Simulation summary

formula	case	functional	remark	result
sublimation 1/2 Al2(C6H14NO)2(tBu)4(s) → AlC14H32NO(g) (C6H14NO has SMILES CC(C)(C)NCC[O-])	hypothetical molecular crystal built by substitution into the Ga analogue's structure, P21/c, 2 f.u. per primitive cell	r2SCAN-D4//rev-vdW-DF2	the same calculation in rev-vdW-DF2 missed its lab check on differences between like compounds	static sublimation energy (no vibrations) 105.2 kJ/mol; sublimation enthalpy at 298 K (estimated as the static energy minus 2RT) 100.3 kJ/mol
solid Fe(C16H23Si)2 (C16H23Si has SMILES CC(C)(C)c1c[c-]([Si](C)(C)C)c2ccccc12)	molecular solid, space group P21/c, 4 f.u. per primitive cell, ordered approximation to the disordered crystal	r2SCAN+rVV10//rev-vdW-DF2	the same calculation in rev-vdW-DF2 missed its lab check on differences between like compounds	static sublimation energy (no vibrations) 160.6 kJ/mol; sublimation enthalpy at 298 K (estimated as the static energy minus 2RT) 155.6 kJ/mol
solid Pd(C11H21N2)2 (C11H21N2 has SMILES CC(=CC(C)=NC(C)C)[N-]C(C)C)	molecular crystal, space group P-1, 2 formula units per primitive cell	rev-vdW-DF2	this method missed its lab check on differences between like compounds; this functional's sublimation energies depend on the pseudopotentials	static sublimation energy (no vibrations) 141.2 kJ/mol; sublimation enthalpy at 298 K (estimated as the static energy minus 2RT) 136.2 kJ/mol; energy to separate the crystal into unrelaxed molecules 144.6 kJ/mol; energy change of a free molecule on relaxing from its shape in the crystal -3.4 kJ/mol
sublimation 1/2 Y2(OtBu)2(C5H5)4(s) → YC14H19O(g)	hypothetical molecular crystal built by substitution into the Er analogue's structure, P21/c, 2 f.u. per primitive cell	r2SCAN-D4//rev-vdW-DF2	the same calculation in rev-vdW-DF2 missed its lab check on differences between like compounds	static sublimation energy (no vibrations) 172.4 kJ/mol; sublimation enthalpy at 298 K 163.4 kJ/mol
solid Re(Et)O3	molecular crystal, sp. gr. P21/c, Z(primitive) = 4	r2SCAN-D4//rev-vdW-DF2	the same calculation in rev-vdW-DF2 missed its lab check on differences between like compounds	static sublimation energy (no vibrations) 74.7 kJ/mol; sublimation enthalpy at 298 K 70.4 kJ/mol; D4 dispersion part of the static sublimation energy 32.3 kJ/mol
transfer of HgI2 from the crystal to the gas phase	8-formula-unit primitive cell of the layered P42/nmc crystal	rev-vdW-DF2	this method missed its lab check on differences between like compounds; this functional's sublimation energies depend on the pseudopotentials	static sublimation energy (no vibrations) 89.2 kJ/mol; sublimation enthalpy at 298 K 85.6 kJ/mol
solid Al2Mg(acac)4(OiPr)4	molecular crystal, space group Ccce, 2 formula units per primitive cell	PBE0-D4//rev-vdW-DF2	the same calculation in rev-vdW-DF2 missed its lab check on differences between like compounds	static sublimation energy (no vibrations) 160.0 kJ/mol; sublimation enthalpy at 298 K 157.6 kJ/mol; D4 dispersion part of the static sublimation energy 198.3 kJ/mol
solid Cu3(C11H24N3)2(NMe2) (C11H24N3 has SMILES CN(C)C(=NC(C)(C)C)[N-]C(C)(C)C)	molecular crystal, sp. gr. P21/c, Z(primitive) = 4	r2SCAN+rVV10//rev-vdW-DF2	the same calculation in rev-vdW-DF2 missed its lab check on differences between like compounds	static sublimation energy (no vibrations) 156.2 kJ/mol; sublimation enthalpy at 298 K (estimated as the static energy minus 2RT) 151.2 kJ/mol
solid Fe(C5H3BrI)(C5H5) (C5H3BrI has SMILES Brc1c[cH-]cc1I)	crystal of discrete molecules, P212121, 4 f.u. per primitive cell	r2SCAN-D4//rev-vdW-DF2	the same calculation in rev-vdW-DF2 missed its lab check on differences between like compounds	static sublimation energy (no vibrations) 87.3 kJ/mol; sublimation enthalpy at 298 K 83.0 kJ/mol; D4 dispersion part of the static sublimation energy 55.3 kJ/mol
solid Zn(C12H28NP2Te2)2 (C12H28NP2Te2 has SMILES CC(C)P(=[Te])(N=P([Te-])(C(C)C)C(C)C)C(C)C)	molecular crystal, sp. gr. P21/c, Z(primitive) = 4	r2SCAN+rVV10//rev-vdW-DF2	the same calculation in rev-vdW-DF2 missed its lab check on differences between like compounds	static sublimation energy (no vibrations) 226.6 kJ/mol; sublimation enthalpy at 298 K (estimated as the static energy minus 2RT) 221.6 kJ/mol
sublimation 1/2 Li2(C11H26N3)2(s) → LiC11H26N3(g) (C11H26N3 has SMILES CN(C)CCN(C)CC[N-]C(C)(C)C)	molecular solid, space group P21/c, 4 f.u. per primitive cell, ordered approximation to the disordered crystal	r2SCAN-D4//rev-vdW-DF2	the same calculation in rev-vdW-DF2 missed its lab check on differences between like compounds	static sublimation energy (no vibrations) 132.9 kJ/mol; sublimation enthalpy at 298 K (estimated as the static energy minus 2RT) 128.0 kJ/mol
solid Dy(C10H10F7O2)3(phen) (C10H10F7O2 has SMILES CC(C)(C)C(=O)C=C([O-])C(F)(F)C(F)(F)C(F)(F)F)	molecular crystal, sp. gr. P21/c, Z(primitive) = 4	r2SCAN-D4//rev-vdW-DF2	the same calculation in rev-vdW-DF2 missed its lab check on differences between like compounds	static sublimation energy (no vibrations) 177.5 kJ/mol; sublimation enthalpy at 298 K (estimated as the static energy minus 2RT) 172.5 kJ/mol; D4 dispersion part of the static sublimation energy 124.9 kJ/mol
solid Hg(S2CNMe2)2	molecular crystal, sp. gr. C2/c, Z(primitive) = 2	r2SCAN-D4//rev-vdW-DF2	the same calculation in rev-vdW-DF2 missed its lab check on differences between like compounds; the molecule's bonding changes as it leaves the crystal	static sublimation energy (no vibrations) 153.3 kJ/mol; sublimation enthalpy at 298 K 149.2 kJ/mol; D4 dispersion part of the static sublimation energy 76.2 kJ/mol